DFT results

Cd recoil in GaAs by VASP (LDA) -> TDE 8.06 eV, threshold electron energy for displacement 315 keV, Frenkel-pair formation energy EFP 3.46 eV, energy barrier to the displaced atom's return 0.323 eV
ilmenite-type zinc metastannate (R-3) by NEVPT2 -> E(³T_2) of Ni²⁺ 0.88 eV, position of the ³A_2(³F) → ³T_1(³F) band of Ni²⁺ 1.50 eV, E(³T_1(P)) of Ni²⁺ 3.15 eV
C16 NiZr2 (I4/mcm) by r2SCAN -> calculated density 7.29 g cm⁻³, decomposition energy (negative if stable) -1 meV per atom, cohesion energy 5.65 eV atom⁻¹, DOS at EF 0.94 per eV per atom; vs experiment: density = 7.234 g/cm³ (single crystal, 293 K)
GdFeO3-type barium zirconium sulfide by the study of doping limits (r²SCAN+rVV10, against HSE06's band edges) -> E_pin(p-type) − E_VBM 0.36 eV, upper limit of the Fermi level under n-type doping, measured down from the CBM -0.98 eV
Al2CNTi4 (P-3m1) by r2SCAN -> calculated density 4.19 g cm⁻³, decomposition energy (negative if stable) 4 meV per atom, cohesion energy 5.83 eV atom⁻¹, DOS at EF 0.52 per eV per atom; vs experiment: Ti2AlC0.5N0.5 (alloy, hexagonal, P63/mmc): density = 4.2 g/cm³ (polycrystal, experimental density)
SnSe, doped with 10^18.55 cm⁻³ Na, grown at 300 °C with anion share 1 by VASP (PBEsol with hybrid band edges) (remark: an upper limit) -> log10 of the compensating charge concentration in cm⁻³ 12
Gd4K6O9 (P2/m) by r2SCAN -> maximum atomic magnetic moment μ_max 6.86 μB, saturation magnetic polarisation Js 0.00 T, lowest energy among non-FM spin configurations, referenced to FM -4 meV per magnetic atom
B2 PtSc(111) slab (Pm-3m) by r²SCAN+rVV10 -> vacuum work function 3.62 eV
PaPd2Sn(110) slab (Fm-3m) by PET-MAD, on a structure that it relaxed and DFT didn't -> adsorption energy of atomic hydrogen with the structure optimized and evaluated by a machine-learning potential -0.46 eV
MgN2Nb (I41/amd) by r2SCAN -> average volume per atom 10.2 Å³/atom
ordered Cd0.5Zn0.5O(110) slab (I-42d) by r²SCAN+rVV10 -> surface energy per unit area 1.19 J/m2
H|Ge1Si2|H at +3% strain with 12.5×10¹² electrons per cm² by our DFT code (LDA, rigid bands) -> energy-gap Stark shift 20 meV, gate voltage Vg 1.32 V, capacitance-equivalent oxide thickness 1.74 nm